Q: What does DFT (r2SCAN) give for Ca₃K₄LaMn₈Sb₄Sn₄ (No. 99)?
A: The shear modulus of elasticity is 21 GPa and the Young's modulus (Y) is 52 GPa.

Q: What does DFT (r2SCAN) give for Ge₁₂Ti₅V (No. 22)?
A: The shear modulus of elasticity is 96 GPa and the Young's modulus (Y) is 229 GPa.